Calculated properties

SG4 predicts that SrPd2Al3 (P6/mmm, hexagonal) has a density of states within about 0.2 eV of the Fermi level of 0.600 states/eV per atom.

HSEsol predicts that Sr2CuIrIn4 (Amm2, orthorhombic) has a density of states within about 0.2 eV of the Fermi level of 0.390 states/eV per atom.

LDA predicts that B20 MnSi (P2_13, cubic) (+2.25% (001) biaxial strain, out-of-plane dimension fixed) has a density of states within about 0.2 eV of the Fermi level of 0.710 states/eV per atom, a spin polarisation near the Fermi level of 6.76 % and a largest spin moment on one atom of 2.033 μB. In experiments on unstrained MnSi (B20, P213), the ordered moment is 0.4 μB (for Mn, approximate, helical ordered state).

BEEF-vdW predicts that Y2Sc2Si2N (I4/mmm, tetragonal) (at the lattice parameters of Y2Sc2Ge2N) has a density of states within about 0.2 eV of the Fermi level of 0.846 states/eV per atom.

HSE06 gives Zr2CuGe (P4/mmm) (on the lattice of Ti2CuGe) a density of states within about 0.2 eV of the Fermi level of 0.450 states/eV per atom.

HSE06 predicts that LaMg2Ag4 (I4/mmm, tetragonal) (remark: doubtful) has a density of states within about 0.2 eV of the Fermi level of 0.474 states/eV per atom.

OFR2 predicts that Zr3Au2Cd (P4/mmm, tetragonal) has a density of states within about 0.2 eV of the Fermi level of 0.964 states/eV per atom.

r²SCAN predicts that Mg2Os2P (P4/mbm, tetragonal) has a density of states within about 0.2 eV of the Fermi level of 0.229 states/eV per atom.

r²SCAN gives FeZn2 (Cmcm, orthorhombic) a density of states within about 0.2 eV of the Fermi level of 0.317 states/eV per atom, a spin polarisation near the Fermi level of -16.23 % and a largest spin moment on one atom of 2.729 μB.

HSE06 gives ZrIrCu (Cmcm, orthorhombic) (at p = 15 GPa) a density of states within about 0.2 eV of the Fermi level of 0.459 states/eV per atom.

HSE03+SOC gives damiaoite (PtIn2) a density of states within about 0.2 eV of the Fermi level of 0.348 states/eV per atom and a mean Fermi velocity of 12.15 10⁵ m/s.

TM predicts that LaAu2AgGa2 (P-3m1, trigonal) has a density of states within about 0.2 eV of the Fermi level of 0.536 states/eV per atom.

GGA-PBEsol predicts that CaYCd2 (Fm-3m, cubic) has a density of states within about 0.2 eV of the Fermi level of 0.614 states/eV per atom, a mean Fermi velocity of 5.297 10⁵ m/s, a Drude plasma energy (mean over directions) of 4.762 eV and a resistivity times mean free path, ρλ (mean over directions) of 12.80 10⁻¹⁶ Ω m².

rVV10 gives 3R-TaS2 (R3m, rhombohedral) ((0001) biaxial strain, ε = -2%) a density of states within about 0.2 eV of the Fermi level of 0.775 states/eV per atom, a mean Fermi velocity of 2.607 10⁵ m/s, an energy relative to the unstrained cell of 12.95 meV/atom and a mean in-plane stress, positive in tension of -5.371 GPa.

r2SCAN-L gives TaHfCN (R3m) a density of states within about 0.2 eV of the Fermi level of 0.303 states/eV per atom and a mean Fermi velocity of 7.466 10⁵ m/s.

GGA-PBEsol gives ScY3Ag2 (P4/mmm) (on the lattice of LaY3Ag2) a density of states within about 0.2 eV of the Fermi level of 1.158 states/eV per atom, a Drude plasma energy (mean over directions) of 3.247 eV, a Drude plasma energy (in the basal plane) of 3.793 eV, a resistivity times mean free path, ρλ (mean over directions) of 15.51 10⁻¹⁶ Ω m², a resistivity times mean free path, ρλ (in the basal plane) of 11.52 10⁻¹⁶ Ω m² and a resistivity times mean free path, ρλ (along c) of 50.59 10⁻¹⁶ Ω m².

BEEF-vdW gives Sn2NbS3Se3 (P3m1, trigonal) (at p = 2 GPa) a density of states within about 0.2 eV of the Fermi level of 0.318 states/eV per atom.

PBEsol+SOC predicts that MnAu5 (Cmmm, orthorhombic) has a density of states within about 0.2 eV of the Fermi level of 0.378 states/eV per atom, a largest spin moment on one atom of 4.027 μB and a largest orbital moment on one atom, in size of 0.019 μB.

GGA-PBEsol predicts that WNbMo6 (Amm2) has a density of states within about 0.2 eV of the Fermi level of 0.563 states/eV per atom, a shear modulus (Hill average) of 116.0 GPa, a Young's modulus (Hill average) of 304.9 GPa, a Poisson's ratio (Hill average) of 0.314, a longitudinal speed of sound in a polycrystal of 6.144 km/s and a transverse speed of sound in a polycrystal of 3.198 km/s.

LDA gives Mo2RuCu (Cmmm, orthorhombic) a density of states within about 0.2 eV of the Fermi level of 0.674 states/eV per atom and a mean Fermi velocity of 4.787 10⁵ m/s.

SCAN gives HfTiMo2 (Fm-3m, cubic) a density of states within about 0.2 eV of the Fermi level of 1.474 states/eV per atom and a mean Fermi velocity of 4.541 10⁵ m/s.

HISS gives SrAgO2 (P4/mmm, tetragonal) (under uniaxial strain of +0.8% in the [001] direction) a density of states within about 0.2 eV of the Fermi level of 0.121 states/eV per atom, an energy relative to the unstrained cell of 0.398 meV/atom and a uniaxial stress, positive in tension of 1.155 GPa.

GGA-PBEsol gives Zr2CuAs4 (P-4m2, tetragonal) ((001) biaxial strain, ε = -0.75%) a density of states within about 0.2 eV of the Fermi level of 0.252 states/eV per atom, an energy relative to the unstrained cell of 1.180 meV/atom and a mean in-plane stress, positive in tension of -1.260 GPa.

LDA predicts that Ca2LaSc (P4mm, tetragonal) (at the lattice parameters of Ca2LaY) has a density of states within about 0.2 eV of the Fermi level of 1.352 states/eV per atom and a mean Fermi velocity of 1.457 10⁵ m/s.

AM05 predicts that TiPtGe (P-6m2, hexagonal) has a density of states within about 0.2 eV of the Fermi level of 0.456 states/eV per atom.

TASK predicts that InGa3AsSb3 (Cm, monoclinic) (at p = 6 GPa) has a density of states within about 0.2 eV of the Fermi level of 0.304 states/eV per atom.

r²SCAN predicts that Sr2ZnGe3 (Cm) (remark: doubtful: it relaxed to a cell whose proportions differ from the given one's by over 8%) has a density of states within about 0.2 eV of the Fermi level of 0.168 states/eV per atom.

optB86b-vdW gives MgAuZn2 (I4/mmm, tetragonal) a density of states within about 0.2 eV of the Fermi level of 0.228 states/eV per atom and a mean Fermi velocity of 10.21 10⁵ m/s.

BLYP gives HfTiCN (I4_1md, tetragonal) (at the lattice parameters of HfZrCN) a density of states within about 0.2 eV of the Fermi level of 0.358 states/eV per atom.

GGA-PBEsol gives In2SbTe (P4/mmm) a density of states within about 0.2 eV of the Fermi level of 0.332 states/eV per atom, a mean Fermi velocity of 10.06 10⁵ m/s, a shear modulus (Hill average) of 23.89 GPa, a Young's modulus (Hill average) of 62.39 GPa, an elastic constant C11 of 78.77 GPa and an elastic constant C12 of 54.19 GPa.

rMS-RPBEl predicts that TiNbGaC (P-6m2, hexagonal) has a density of states within about 0.2 eV of the Fermi level of 0.303 states/eV per atom.

vdW-DF3-opt1 gives LaZnGa3 (I4mm, tetragonal) a density of states within about 0.2 eV of the Fermi level of 0.252 states/eV per atom.